- gaseous TaF3Cl2, name: dichlorotrifluorotantalum: binary-encounter-Bethe (BEB) theory on G0W0 levels//ωB97X-D3(BJ) (remark: not checked against measurements) total electron-impact ionization cross section at 200 eV 11.3 Å², total electron-impact ionization cross section at 500 eV 7.02 Å², total electron-impact ionization cross section at 1000 eV 4.36 Å²
- rutile GeO2 (P42/mnm, tetragonal), Tc at the Ge position (TcGe), charge +2, spin 1/2, about D2h symmetry, nucleus: Tc with 6 O at 1.88 Å, part of the defect and with the most spin: DD-PBE0 on HSE06 geometries (remark: not checked against measurements; the sign means little, as η is near 1) quadrupole coupling eQVzz/h of ⁹⁹Tc -37.9 MHz
- clean Ir(111), ordered monolayer of the phosphonic acid C7H9O3P (R-PO(OH)2 → RPO3H* + ½ H2, R = benzyl), 2-molecule cell, 3.93 molecules/nm²: BEEF-vdW on rev-vdW-DF2 geometries (remark: not checked against measurements) work function of the uncoated surface 5.71 eV
- reaction MoH2Cp2* → MoH2(cyclo[CCHCHCHCH])(Cp)* + H* on Si-terminated tetragonal MoSi2(112) precovered with 6.1 Cl per nm², slab area 1.65 × 10⁻¹⁴ cm² per cell: harmonic transition-state theory on RPBE//rev-vdW-DF2 (remark: the surface itself rearranges; the layer rearranges into a higher form than its reference, and a lower one may exist; the search may have missed a lower arrangement of the layer; may include a further rebuilding of the surface; may be too fast, as any rise to the separated fragments isn't counted) log10 of the reaction probability per collision from the gas (300 °C, if the layer doesn't block it) -38.4
- H/Si(110) at a coverage of one H on every top-layer Si atom, etch step (*Si)(*SiH)2SiF + HF(g) + H2O(g) → (*Si)(*SiH)SiF2 + *SiH2 + H2O(g) (HF breaking the Si-Si chain bond, with H2O as the proton's relay), simulation box with 1.25 nm² in-plane area: HSE06-D3(BJ)//r2SCAN+rVV10 with a CCSD(T) cluster correction (remark: not checked against measurements) co-adsorption energy of both molecules before reaction (negative if bound) -0.69 eV, reaction energy (from the separated reactants to the separated products) -0.34 eV, reaction energy (from the separated reactants to the adsorbed products, before desorption) -0.51 eV, desorption energy of the gaseous product 0.18 eV
- zircon-type HfSiO4, pair made of a Si antisite on the Hf site and a H interstitial defect (Si_Hf–H_i), charge +2, spin 1/2, about C1 symmetry, nucleus: H with 1 O at 0.98 Å, part of the defect, 2.79 Å from the atom with the most spin: PBEsol on HSE06 geometries isotropic ¹H hyperfine coupling a 0.04 MHz, axial ¹H hyperfine coupling b (A∥ = a + 2b) 2.03 MHz, net spin on the atom (in its Voronoi cell) -0.001 electrons
- amorphous indium-zinc oxide (5:1 In:Zn), O atom (bonded to 2 In and 1 Zn at 1.90 to 2.10 Å), defect-free, melt-quenched sample 7: r2SCAN with semicore states (remark: such values missed their lab check; a learned potential made the glass) quadrupole coupling C_Q of ¹⁷O 5.80 MHz
- I adatom on Ru(0001) precovered with 5.9 CH3 per nm², slab area 1.02 × 10⁻¹⁴ cm² per cell: r2SCAN+rVV10//rev-vdW-DF2 (remark: the same calculation in rev-vdW-DF2 missed its lab check on clean surfaces) adsorption energy (negative if bound) -3.54 eV, change in adsorption energy from the clean surface (positive if weaker) 0.37 eV
- amorphous In-Ga oxide (In:Ga = 2:1), O atom (neighbours Ga at 1.88 Å (which has 5 O), In at 2.06 Å (5 O), In at 2.29 Å (6 O), In at 2.39 Å (6 O); 2.56 Å from the defect) at interstitial H (charge -1; as H on metal; nearest metals In at 1.7 Å, Ga at 2.6 Å, In at 2.8 Å, In at 3.0 Å and In at 3.4 Å): r²SCAN (remark: not checked against measurements; a learned potential made the glass; usually not the lowest form at this charge; includes a lasting rearrangement of the glass; without the cell's charged background, about 0.2 eV higher per unit of positive charge; with the core hole its sign may differ) initial-state O 1s binding-energy shift (relative to its element's mean in the defect-free film) -0.06 eV, initial-state O 1s binding-energy shift (relative to the same atom without the defect) -0.54 eV
- γ-InSe (R3m) with Br on 6.25% of the Se sites (1.1×10²¹ cm⁻³), bulk layered crystal, periodic array of neutral dopants, site beside 3 In (in its layer's upper half, along z), at the undoped r2SCAN+rVV10 lattice, site symmetry 3m, no spin-orbit coupling: TASK on r2SCAN+rVV10 geometries (remark: not checked against measurements; another form is close in energy, and other methods may prefer it; its carriers are neither clearly free nor bound) computed mean energy of the majority-spin impurity band in the gap (above the valence band edge) 1.23 eV, computed bottom of the majority-spin impurity band in the gap (above the valence band edge) 0.82 eV, computed top of the majority-spin impurity band in the gap (above the valence band edge) 1.39 eV, filling of the majority-spin impurity band in the gap 100 %, share on Br of the majority-spin impurity band in the gap 9 %, share on Br's neighbors of the majority-spin impurity band in the gap 37 %
- bare hexagonal La2O3(0001), ordered monolayer of the sulfonic acid C6H6O3S (R-SO3H → RSO3* + H*, R = phenyl, H* on a surface anion), 3.74 molecules per nm², 2 per cell: rev-vdW-DF2 (remark: not checked against measurements; includes a rearrangement of the surface) reaction energy per molecule (from the uncoated surface and the gas, negative if favourable) -2.84 eV, reaction energy per area (from the uncoated surface and the gas, negative if favourable) -10.6 eV/nm²
- baddeleyite (ZrO2), Se at the O position (SeO), O sublattice position coordinated by 3 Zr atoms, mean separation 2.09 Å, total spin magnetization 1 μB (charge state +3), 0 μB (charge state +2): DD-r2SCAN (remark: it has rearranged away from the named sites; one charge is never the lowest (negative U); the host also self-traps holes; such values missed their lab check) emission width at 0 K (hole capture at charge +2) 0.49 eV
- GaN(10-10), with one F on each top Ga and one H on each top N, after adsorbing 4.1 HF per nm², reaction HF(g) → HF(surface, split or whole), 0.99 nm² cell: RPBE//r2SCAN+rVV10 (remark: not checked against measurements; a rebuilt layer, which a real surface needn't reach) mean reaction energy (from zero up to this coverage) -0.28 eV, mean reaction energy (from 2.0 per nm² up to this coverage) -0.37 eV
- OH-terminated α-cristobalite SiO2(101) with 4.9 OH nm⁻² as single silanols, reaction O-Ga(NMe2)2* + NH3 → O-Ga(NH2)(NMe2)* + HNMe2 (co-reactant's ligand exchange; following O-H* + Ga(NMe2)3 → O-Ga(NMe2)2* + HNMe2; the grafted Ga is bonded to one O and one OH of the surface), simulation box cross-sectional area: 1.63 nm2: r2SCAN+rVV10 length of the new Ga-N bond in the product 1.84 Å, length of the new H-O bond in the product 1.00 Å
- single Rh-for-Ta substitution 0.8 Å under the terminating Si plane of TaSi2(10-12): BEEF-vdW on rescaled rev-vdW-DF2 geometries (remark: the same calculation in rev-vdW-DF2 missed its lab check on pure metals) substitution energy (Rh taken from solid Rh, Ta returned to solid Ta) -0.37 eV, segregation energy (from the like site 4.2 Å deep, negative if this site is favored) -1.28 eV
- single rhodium solute atom on a substitutional site 2.3 Å below the (111) surface of palladium: r2SCAN+rVV10 on rescaled rev-vdW-DF2 geometries (remark: the same calculation in rev-vdW-DF2 missed its lab check on pure metals) substitution energy (Rh taken from solid Rh, Pd returned to solid Pd) 0.30 eV, segregation energy (from the like site 4.5 Å deep, negative if this site is favored) 0.01 eV